[r2SCAN] amorphous oxide of Ga and Zn in the atomic ratio 1:2, O atom (bonded to 2 Ga and 1 Zn; to 2 Ga and 2 Zn without the defect; 2.97 Å from the defect) at an O vacancy (charge 0; the missing O was bonded to 3 Ga and 1 Zn; nearest metals Ga at 1.6 Å, Ga at 1.7 Å, Ga at 2.1 Å, Zn at 2.4 Å and Ga at 3.1 Å) (remark: not checked against measurements; a learned potential made the glass; with the core hole its sign may differ): initial-state O 1s core-level binding energy shift relative to the O average in the defect-free film = -0.37 eV, initial-state ΔBE(O 1s) vs. the same atom without the defect = -0.23 eV
[r2SCAN] amorphous 5:1:3 indium-gallium-zinc oxide, O atom (bonded to 3 In and 1 Zn; 3.97 Å from the defect) at interstitial H (charge -1; as a hydroxyl; nearest metals Zn at 2.6 Å, Zn at 2.6 Å, In at 2.6 Å, In at 2.6 Å and Ga at 2.7 Å) (remark: not checked against measurements; a learned potential made the glass; metals trap two of the electrons, and in HSE06 such forms are almost never as stable as charge +1; includes a lasting rearrangement of the glass; without the cell's charged background, about 0.2 eV higher per unit of positive charge; with the core hole its sign may differ): initial-state O 1s core-level binding energy shift relative to the O average in the defect-free film = 0.07 eV, initial-state ΔBE(O 1s) vs. the same atom without the defect = 0.12 eV
[r2SCAN] amorphous oxide of In and Zn in the atomic ratio 1:3, O atom (bonded to 1 In and 3 Zn; 2.79 Å from the defect) at an O vacancy holding one H (charge -1; as H on metal; the missing O was bonded to 2 In and 1 Zn; nearest metals Zn at 1.9 Å, In at 2.1 Å, In at 2.2 Å, Zn at 2.6 Å and Zn at 2.9 Å) (remark: not checked against measurements; a learned potential made the glass; it may ionize in a larger cell; metals trap two of the electrons, and in HSE06 such forms are almost never as stable as charge +1; without the cell's charged background, about 0.2 eV higher per unit of positive charge; with the core hole its sign may differ): initial-state O 1s core-level binding energy shift relative to the O average in the defect-free film = -0.06 eV, initial-state ΔBE(O 1s) vs. the same atom without the defect = -0.08 eV
[r2SCAN] In2O3 in the amorphous phase, O atom (bonded to 4 In; 3.76 Å from the defect) at an O vacancy holding two H (charge +2; as one H on metal and a hydroxyl; the missing O was bonded to 3 In; nearest metals In at 2.2 Å, In at 2.3 Å, In at 2.4 Å, In at 3.2 Å and In at 3.2 Å) (remark: not checked against measurements; a learned potential made the glass; without the cell's charged background, about 0.2 eV higher per unit of positive charge; with the core hole its sign may differ): initial-state O 1s core-level binding energy shift relative to the O average in the defect-free film = 0.52 eV, initial-state ΔBE(O 1s) vs. the same atom without the defect = 0.27 eV
[r2SCAN] amorphous oxide of In and Ga in the atomic ratio 2:1, O atom (bonded to 3 In; to 3 In and 1 Ga without the defect; 3.33 Å from the defect) at an O vacancy holding one H (charge -1; as H on metal; the missing O was bonded to 2 In and 1 Ga; nearest metals In at 1.9 Å, In at 2.0 Å, Ga at 2.8 Å, In at 3.4 Å and In at 3.4 Å) (remark: not checked against measurements; a learned potential made the glass; it may ionize in a larger cell; metals trap two of the electrons, and in HSE06 such forms are almost never as stable as charge +1; includes a lasting rearrangement of the glass; without the cell's charged background, about 0.2 eV higher per unit of positive charge; with the core hole its sign may differ): initial-state O 1s core-level binding energy shift relative to the O average in the defect-free film = -0.45 eV, initial-state ΔBE(O 1s) vs. the same atom without the defect = -0.95 eV
[r2SCAN] InGaZnO4 in the amorphous phase, O atom (bonded to 2 In, 1 Ga and 1 Zn; 3.20 Å from the defect) at an O vacancy holding one H (charge -1; as H on metal; the missing O was bonded to 1 Ga and 3 Zn; nearest metals Zn at 1.6 Å, Zn at 1.8 Å, Ga at 1.9 Å, Zn at 2.0 Å and In at 3.4 Å) (remark: not checked against measurements; a learned potential made the glass; metals trap two of the electrons, and in HSE06 such forms are almost never as stable as charge +1; without the cell's charged background, about 0.2 eV higher per unit of positive charge; with the core hole its sign may differ): initial-state O 1s core-level binding energy shift relative to the O average in the defect-free film = -0.31 eV, initial-state ΔBE(O 1s) vs. the same atom without the defect = 0.02 eV
[r2SCAN] amorphous 5:1:6 indium-gallium-zinc oxide, O atom (bonded to 2 In and 2 Zn; 2.80 Å from the defect) at an O vacancy with one H 2.7 Å away (charge -1; as H on metal; the missing O was bonded to 1 In and 3 Zn; the metals nearest to the vacant site are Zn at 1.6 Å, Zn at 1.8 Å, In at 2.0 Å, Zn at 2.2 Å and Zn at 3.1 Å) (remark: not checked against measurements; a learned potential made the glass; it may ionize in a larger cell; metals trap two of the electrons, and in HSE06 such forms are almost never as stable as charge +1; without the cell's charged background, about 0.2 eV higher per unit of positive charge; with the core hole its sign may differ): initial-state O 1s core-level binding energy shift relative to the O average in the defect-free film = 0.05 eV, initial-state ΔBE(O 1s) vs. the same atom without the defect = 0.41 eV
[r2SCAN] amorphous oxide of Ga and Zn in the atomic ratio 1:5, O atom (bonded to 4 Zn; 3.86 Å from the defect) at an O vacancy holding one H (charge +1; as H on metal; the missing O was bonded to 5 Zn; nearest metals Zn at 2.1 Å, Zn at 2.1 Å, Zn at 2.4 Å, Zn at 2.4 Å and Zn at 2.8 Å) (remark: not checked against measurements; a learned potential made the glass; without the cell's charged background, about 0.2 eV higher per unit of positive charge; with the core hole its sign may differ): initial-state O 1s core-level binding energy shift relative to the O average in the defect-free film = -0.76 eV, initial-state ΔBE(O 1s) vs. the same atom without the defect = 0.07 eV
[r2SCAN] amorphous In-Zn oxide (In:Zn = 1:5), O atom (bonded to 4 Zn; 3.87 Å from the defect) at interstitial H (charge -1; as a hydroxyl; nearest metals Zn at 2.3 Å, Zn at 2.3 Å, Zn at 2.5 Å, Zn at 2.5 Å and In at 2.6 Å) (remark: not checked against measurements; a learned potential made the glass; it may ionize in a larger cell; metals trap two of the electrons, and in HSE06 such forms are almost never as stable as charge +1; without the cell's charged background, about 0.2 eV higher per unit of positive charge; with the core hole its sign may differ): initial-state O 1s core-level binding energy shift relative to the O average in the defect-free film = -0.04 eV, initial-state ΔBE(O 1s) vs. the same atom without the defect = -0.23 eV
[r2SCAN] amorphous oxide of In and Zn in the atomic ratio 5:1, O atom (bonded to 4 In; 2.93 Å from the defect) at interstitial H (charge -1; as H on metal; nearest metals Zn at 1.8 Å, In at 2.0 Å, In at 3.3 Å, In at 3.3 Å and In at 3.4 Å) (remark: not checked against measurements; a learned potential made the glass; usually not the lowest form at this charge; without the cell's charged background, about 0.2 eV higher per unit of positive charge; with the core hole its sign may differ): initial-state O 1s core-level binding energy shift relative to the O average in the defect-free film = 0.16 eV, initial-state ΔBE(O 1s) vs. the same atom without the defect = -0.02 eV
[r2SCAN] amorphous oxide of In and Ga in the atomic ratio 1:5, O atom (bonded to 3 Ga; 3.53 Å from the defect) at an O vacancy (charge +2; the missing O was bonded to 3 Ga; nearest metals Ga at 1.8 Å, Ga at 2.3 Å, Ga at 2.4 Å, Ga at 2.5 Å and In at 3.5 Å) (remark: not checked against measurements; a learned potential made the glass; without the cell's charged background, about 0.2 eV higher per unit of positive charge; with the core hole its sign may differ): initial-state O 1s core-level binding energy shift relative to the O average in the defect-free film = 0.36 eV, initial-state ΔBE(O 1s) vs. the same atom without the defect = 0.29 eV
[r2SCAN] amorphous Ga-Zn oxide (Ga:Zn = 5:1), O atom (neighbours Ga at 1.93 Å (which has 5 O), Ga at 1.94 Å (4 O), Ga at 1.97 Å (3 O), Zn at 2.25 Å (6 O); 2.79 Å from the defect) at an O vacancy holding one H (charge -1; as H on metal; the missing O was bonded to 3 Ga; nearest metals Ga at 1.6 Å, Ga at 1.7 Å, Ga at 2.1 Å, Ga at 3.2 Å and Ga at 3.6 Å) (remark: not checked against measurements; a learned potential made the glass; metals trap two of the electrons; without the cell's charged background, about 0.2 eV higher per unit of positive charge; with the core hole its sign may differ): initial-state O 1s core-level binding energy shift relative to the O average in the defect-free film = 0.46 eV, initial-state ΔBE(O 1s) vs. the same atom without the defect = 0.55 eV
[r2SCAN] amorphous 2:3:1 indium-gallium-zinc oxide, O atom (bonded to 1 In and 2 Zn; 3.17 Å from the defect) at an O vacancy (charge 0; the missing O was bonded to 2 In and 2 Ga; nearest metals Ga at 1.7 Å, In at 1.9 Å, Ga at 2.6 Å, In at 2.7 Å and Ga at 3.6 Å) (remark: not checked against measurements; a learned potential made the glass; with the core hole its sign may differ): initial-state O 1s core-level binding energy shift relative to the O average in the defect-free film = -0.58 eV, initial-state ΔBE(O 1s) vs. the same atom without the defect = 0.23 eV
[r2SCAN] amorphous 1:2:1 indium-gallium-zinc oxide, O atom (bonded to 1 In and 2 Ga; 3.77 Å from the defect) at an O vacancy holding two H (charge 0; as two H on metals; the missing O was bonded to 2 Ga and 1 Zn; nearest metals Zn at 1.7 Å, Ga at 1.9 Å, Ga at 2.1 Å, Ga at 3.1 Å and Zn at 3.3 Å) (remark: not checked against measurements; a learned potential made the glass; with the core hole its sign may differ): initial-state O 1s core-level binding energy shift relative to the O average in the defect-free film = -0.51 eV, initial-state ΔBE(O 1s) vs. the same atom without the defect = -0.06 eV
[r2SCAN] amorphous 1:1:2 indium-gallium-zinc oxide, O atom (bonded to 2 In and 2 Zn; 2.60 Å from the defect) at interstitial H (charge -1; as a hydroxyl; nearest metals Zn at 2.4 Å, Zn at 2.4 Å, Zn at 2.5 Å, Zn at 2.8 Å and In at 2.9 Å) (remark: not checked against measurements; a learned potential made the glass; it may ionize in a larger cell; metals trap two of the electrons, and in HSE06 such forms are almost never as stable as charge +1; includes a lasting rearrangement of the glass; without the cell's charged background, about 0.2 eV higher per unit of positive charge; with the core hole its sign may differ): initial-state O 1s core-level binding energy shift relative to the O average in the defect-free film = 0.18 eV, initial-state ΔBE(O 1s) vs. the same atom without the defect = 0.00 eV
[r2SCAN] amorphous oxide of Ga and Zn in the atomic ratio 1:1, O atom (bonded to 1 Ga and 2 Zn; 2.35 Å from the defect) at an O vacancy holding one H (charge -1; as H on metal; the missing O was bonded to 2 Ga and 2 Zn; nearest metals Ga at 1.7 Å, Zn at 2.1 Å, Ga at 2.3 Å, Zn at 2.4 Å and Zn at 2.8 Å) (remark: not checked against measurements; a learned potential made the glass; it may ionize in a larger cell; metals trap two of the electrons; without the cell's charged background, about 0.2 eV higher per unit of positive charge; with the core hole its sign may differ): initial-state O 1s core-level binding energy shift relative to the O average in the defect-free film = -0.50 eV, initial-state ΔBE(O 1s) vs. the same atom without the defect = -0.08 eV
[r2SCAN] amorphous In-Ga-Zn oxide (In:Ga:Zn = 2:1:3), O atom (bonded to 2 In and 2 Zn; to 3 In and 1 Zn without the defect; 3.51 Å from the defect) at interstitial H (charge -1; as a hydroxyl; nearest metals Zn at 2.5 Å, Zn at 2.6 Å, In at 2.8 Å, Ga at 3.0 Å and In at 3.2 Å) (remark: not checked against measurements; a learned potential made the glass; it may ionize in a larger cell; metals trap two of the electrons, and in HSE06 such forms are almost never as stable as charge +1; includes a lasting rearrangement of the glass; without the cell's charged background, about 0.2 eV higher per unit of positive charge; with the core hole its sign may differ): initial-state O 1s core-level binding energy shift relative to the O average in the defect-free film = -0.56 eV, initial-state ΔBE(O 1s) vs. the same atom without the defect = -0.20 eV
[r2SCAN] amorphous oxide of In and Zn in the atomic ratio 1:2, O atom (bonded to 4 In; 2.73 Å from the defect) at an O vacancy holding one H (charge -1; as H on metal; the missing O was bonded to 2 In and 2 Zn; nearest metals Zn at 1.9 Å, In at 2.1 Å, Zn at 2.4 Å, In at 2.5 Å and Zn at 2.9 Å) (remark: not checked against measurements; a learned potential made the glass; it may ionize in a larger cell; metals trap two of the electrons, and in HSE06 such forms are almost never as stable as charge +1; includes a lasting rearrangement of the glass; without the cell's charged background, about 0.2 eV higher per unit of positive charge; with the core hole its sign may differ): initial-state O 1s core-level binding energy shift relative to the O average in the defect-free film = 0.10 eV, initial-state ΔBE(O 1s) vs. the same atom without the defect = 0.19 eV
[r2SCAN] amorphous oxide of In and Ga in the atomic ratio 1:1, O atom (bonded to 2 In and 1 Ga; 3.39 Å from the defect) at an O vacancy holding one H (charge +1; as H on metal; the missing O was bonded to 3 In and 1 Ga; nearest metals In at 2.0 Å, In at 2.1 Å, Ga at 2.4 Å, In at 2.6 Å and In at 3.8 Å) (remark: not checked against measurements; a learned potential made the glass; without the cell's charged background, about 0.2 eV higher per unit of positive charge; with the core hole its sign may differ): initial-state O 1s core-level binding energy shift relative to the O average in the defect-free film = -0.24 eV, initial-state ΔBE(O 1s) vs. the same atom without the defect = -0.07 eV
[r2SCAN] Ga2O3 in the amorphous phase, O atom (bonded to 3 Ga; 1.97 Å from the defect) at an O vacancy (charge +2; the missing O was bonded to 4 Ga; nearest metals Ga at 2.1 Å, Ga at 2.1 Å, Ga at 2.3 Å, Ga at 2.4 Å and Ga at 3.1 Å) (remark: not checked against measurements; a learned potential made the glass; without the cell's charged background, about 0.2 eV higher per unit of positive charge; with the core hole its sign may differ): initial-state O 1s core-level binding energy shift relative to the O average in the defect-free film = 0.96 eV, initial-state ΔBE(O 1s) vs. the same atom without the defect = 0.80 eV
[r2SCAN] amorphous 1:3:6 indium-gallium-zinc oxide, O atom (bonded to 1 Ga and 3 Zn; 3.06 Å from the defect) at interstitial H (charge +1; as a hydroxyl; nearest metals Zn at 2.2 Å, Zn at 2.4 Å, Ga at 2.4 Å, In at 2.7 Å and Zn at 2.8 Å) (remark: not checked against measurements; a learned potential made the glass; without the cell's charged background, about 0.2 eV higher per unit of positive charge; with the core hole its sign may differ): initial-state O 1s core-level binding energy shift relative to the O average in the defect-free film = -0.22 eV, initial-state ΔBE(O 1s) vs. the same atom without the defect = 0.21 eV
[r2SCAN] amorphous 1:4:1 indium-gallium-zinc oxide, O atom (bonded to 1 In, 2 Ga and 1 Zn; 2.73 Å from the defect) at an O vacancy (charge 0; the missing O was bonded to 1 In, 1 Ga and 1 Zn; nearest metals In at 2.3 Å, Zn at 2.3 Å, Ga at 2.6 Å, Ga at 2.6 Å and Zn at 3.2 Å) (remark: not checked against measurements; a learned potential made the glass; it may ionize in a larger cell; includes a lasting rearrangement of the glass; with the core hole its sign may differ): initial-state O 1s core-level binding energy shift relative to the O average in the defect-free film = -0.18 eV, initial-state ΔBE(O 1s) vs. the same atom without the defect = -0.13 eV
[r2SCAN] amorphous oxide of In and Zn in the atomic ratio 1:1, O atom (bonded to 3 In; to 3 In and 1 Zn without the defect; 2.62 Å from the defect) at an O vacancy holding one H (charge +1; as H on metal; the missing O was bonded to 1 In and 2 Zn; nearest metals Zn at 1.8 Å, Zn at 1.9 Å, In at 2.4 Å, In at 3.4 Å and Zn at 3.5 Å) (remark: not checked against measurements; a learned potential made the glass; without the cell's charged background, about 0.2 eV higher per unit of positive charge; with the core hole its sign may differ): initial-state O 1s core-level binding energy shift relative to the O average in the defect-free film = -0.02 eV, initial-state ΔBE(O 1s) vs. the same atom without the defect = -0.08 eV
[r2SCAN] amorphous 2:1:2 indium-gallium-zinc oxide, O atom (bonded to 2 In and 2 Zn; 3.07 Å from the defect) at an O vacancy (charge +2; the missing O was bonded to 3 In and 1 Zn; nearest metals Zn at 2.0 Å, In at 2.2 Å, In at 2.6 Å, Zn at 2.8 Å and In at 3.2 Å) (remark: not checked against measurements; a learned potential made the glass; without the cell's charged background, about 0.2 eV higher per unit of positive charge; with the core hole its sign may differ): initial-state O 1s core-level binding energy shift relative to the O average in the defect-free film = 0.05 eV, initial-state ΔBE(O 1s) vs. the same atom without the defect = -0.03 eV